Simulation summary

Q: What does DFT (PBEsol) give for rutile TiO2 with 1 Be for Ti and 2 Ta for Ti in 16 formula units (lowest arrangement found, stress-free, space group Cm, the ideal rutile cell's axes a ≤ b, single domain at 0 K and fixed strain) (remark: the same calculation in r2SCAN+rVV10 missed its lab check; the rutile cell is partly reconstructed; the rutile cell can't hold a distortion that may lower it; the cell is polar, so this may be a frozen ferroelectric's response; undoped rutile TiO2 comes out much too soft)?
A: The average static dielectric constant is 178, the static dielectric constant along a is 112, the b-axis static k value is 135 and the ε<sub>c</sub>(0) is 288.

Task: estimate the rev-vdW-DF2 result for MoF<sub>3</sub> on Mo(321) (remark: some starts fell apart, so it may be short-lived).
Answer: nearest-neighbor distance from adsorbate Mo to surface Mo 2.50 Å, shortest adsorbate-to-substrate F–Mo bond distance 2.06 Å and longest Mo-F bond length in the adsorbate 2.23 Å

Task: estimate the HSE06 (relaxed in HSE06) result for interstitial F in non-crystalline InGaZnO<sub>4</sub> (at a site where it rests at charge -1 as a fluoride ion, with F bonded to Zn at 1.98 Å, In at 2.23 Å, Zn at 2.36 Å, Zn at 2.39 Å, Fermi level at the conduction band minimum, against ½F2) (remark: a learned potential made the glass; not checked against measurements; one site in one model; includes a lasting rearrangement of the glass).
Answer: formation energy at charge -1 -3.39 eV

Task: estimate the DFT (r2SCAN) result for an O atom (bonded to 2 In and 2 Zn; 3.44 Å from the defect) at an O vacancy (charge 0; the missing O was bonded to 1 In, 1 Ga and 1 Zn; nearest metals In at 1.4 Å, Zn at 1.9 Å, Zn at 2.7 Å, Ga at 3.1 Å and In at 3.4 Å) in amorphous multicomponent oxide with In, Ga and Zn cations in a mole ratio of 4:2:3 (remark: not checked against measurements; a learned potential made the glass; with the core hole its sign may differ).
Answer: initial-state ΔBE(O 1s) vs. the O mean in the defect-free film 0.05 eV and initial-state ΔBE(O 1s) vs. the same atom without the defect -0.28 eV

Q: What does ωB97X-D3(BJ) give for gaseous ZrOF2 (name: difluorooxozirconium)?
A: The r(Zr-O) is 1.734 Å, the Zr(center)–F(ligand) distance is 1.945 Å, the ∠F–Zr–F is 123 degrees and the angle between the Zr–F and Zr–O bonds is 114 degrees.

Q: What does LAK on r²SCAN geometries give for an O atom (neighbours Ga at 1.87 Å (which has 3 O), Ga at 1.96 Å (5 O), Zn at 2.19 Å (4 O), In at 2.32 Å (6 O); 4.8 Å from the defect) at an O vacancy holding one H (charge 0; as H on metal; the missing O was bonded to 1 Ga and 3 Zn; nearest metals Ga at 1.8 Å, Zn at 1.9 Å, Zn at 2.2 Å, Zn at 2.7 Å and Zn at 3.3 Å) in amorphous multicomponent oxide with In, Ga and Zn cations in a mole ratio of 1:3:6 (remark: not checked against measurements; a learned potential made the glass; this form is never the stable one in HSE06)?
A: The ¹⁷O a<sub>iso</sub> is -43.9 MHz, the principal ¹⁷O hyperfine coupling constant of smallest magnitude is -33.7 MHz, the ¹⁷O HFC tensor principal value of intermediate magnitude is -33.9 MHz and the ¹⁷O hyperfine principal value (largest in magnitude) is -64.2 MHz.

Task: estimate the transition-state theory on ωB97M-V//r²SCAN+rVV10 result for the reaction N-H* + Si3H8 → N-SiH2(SiH3)* + SiH4 on a-Si<sub>2</sub>N<sub>2</sub>O with NH<sub>2</sub>, OH and NH surface densities of 1.7, 3.4 and 3.4 nm⁻² (at a gas pressure of 10 Pa, in a 1.18 nm² simulation cell) (remark: r2SCAN+rVV10 missed its lab check on sticking probabilities; its edge-sharing tetrahedra may be unusually reactive; one patch of a glass that a learned potential made; the slab has a lower form; with estimated vibrations).
Answer: log10 of the forward rate constant from the adsorbed state (s⁻¹) at 250 °C -4.8

Task: estimate the RPBE on r²SCAN geometries result for an Al substitutional on Nb (Al<sub>Nb</sub>) in Nb<sub>2</sub>N [P-31m] (remark: not checked against measurements).
Answer: solution energy of Al relative to bulk Al and bulk Nb 1.23 eV

Task: estimate the LAK on r²SCAN geometries result for an O atom (bonded to 3 Ga; 3.81 Å from the defect) at interstitial H (charge +1; as a hydroxyl; nearest metals In at 2.7 Å, Ga at 2.7 Å, In at 2.7 Å, Ga at 2.8 Å and In at 2.9 Å) in amorphous InGaO_x (In/Ga = 1/1) (remark: such values missed their lab check; a learned potential made the glass; includes a lasting rearrangement of the glass).
Answer: C_Q(¹⁷O) 5.96 MHz

Q: What does rev-vdW-DF2 give for the reaction cyclo[C(CH2CH3)(SiH3)CHCHCHCH]* → (EtCp)* + SiH3* on Si-terminated CoSi2(111)?
A: The stretched C-Si bond length in the TS geometry (bond breaking) is 2.26 Å, the ν<sub>imag</sub> of the transition state (magnitude, slab frozen) is 242 cm-1, the net Bader charge of the adsorbate at the transition state is 0.01 e and the ZPE(TS) − ZPE(reactant state) is -0.04 eV.

Q: What does DFT (PBEsol) give for the band of the antisymmetric N-C stretch of CH3 bonded to N (mixed with the rock of CH3 bonded to N; skeletal bend at Si bonded to C, two N and O; the lower in wavenumber of 2 such; one mode per cell) at the reacting site after the step O-H* + SiMe2(NMe2)2 → O-SiMe(NMe2)2* + CH4 on α-cristobalite SiO<sub>2</sub>(101) with a single-silanol density of 4.9 nm⁻² (simulation cell of 1.6 nm²) (remark: such values missed their lab check in r2SCAN+rVV10; the product may have lower forms)?
A: The harmonic frequency is 1147 cm-1.

Q: What does rev-vdW-DF2 give for an antiparallel bilayer of HfS2 on GaS in AbbA BaC stacking (sites lettered from the bottom, anions in capitals, strained to a common lattice) (remark: not checked against measurements)?
A: The electrostatic potential difference (vacuum above minus vacuum below) is -11.5 mV, the rigid-layer shear mode frequency is 12.6 cm-1 and the layer-breathing phonon frequency with the layers treated as rigid is 31.1 cm-1.

Q: What does ωB97M-V/SMD//B3LYP-D4 give for the transformation of HF plus SiF<sub>2</sub>(OH)(OSiF<sub>3</sub>) into SiF<sub>4</sub> plus SiF<sub>2</sub>(OH)<sub>2</sub> under aqueous conditions (pure water as a continuum only, non-dissociated solutes at 1 mol/L) (remark: checked against only a few measurements; the continuum hydrates HF too weakly)?
A: The Δ<sub>r</sub>G(25 °C) is -22.8 kJ mol⁻¹ and the E<sub>el</sub>(products) − E<sub>el</sub>(reactants) is -14.1 kJ mol⁻¹.

Task: estimate the RPBE//rev-vdW-DF2 result for the reaction Al(Me-amd)(CH3)2* → Al(CH3)2* + Me-amd* on Ru(10-11) (Me-amd: N,N'-dimethylacetamidinate) (remark: this method puts whole depositions too far uphill).
Answer: reaction energy with each species adsorbed separately -0.59 eV

Task: estimate the PBE0-D3(BJ)/SMD//B3LYP-D4 result for the oxidative attack of aqueous H<sub>2</sub>O<sub>2</sub>, accompanied by the H<sub>3</sub>O⁺ ion, on the In–As bond of the In(OH)<sub>2</sub>(H<sub>2</sub>O)-AsH<sub>2</sub> cluster representing InAs (stepwise oxidation by 1 molar preassociated etchant with 3 added explicit waters) (remark: this method missed its lab check; B3LYP-D4 and ωB97M-V disagree, so the saddle may be misplaced; the metal has fewer neighbors than in many solids, so may react far more easily than its film; the metal may hold too few waters; ωB97M-V's barriers on metals are below measured ones).
Answer: largest free energy barrier at 25 °C measured from the reactants or any preceding on- or off-pathway minimum 100.5 kJ mol⁻¹ and log10 of the pseudo-first-order Eyring rate constant per bond in s⁻¹ at 25 °C and 1 mol/L preassociated etchant -4.8

Q: What does r²SCAN with HSE06 band edges give for Ta on In's site in InAl7N8 [Cm] (an ordered alloy) (remark: spin-orbit coupling matters here, and is left out; less sure for a partly filled d or f shell; the host's gap may be too narrow)?
A: The charge-state transition level (2+/1+) referenced to the VBM is 3.47 eV, the charge-state transition level (2+/1+) under the CBM is 1.06 eV, the charge-state transition level (1+/0) referenced to the VBM is 4.19 eV and the charge-state transition level (1+/0) under the CBM is 0.34 eV.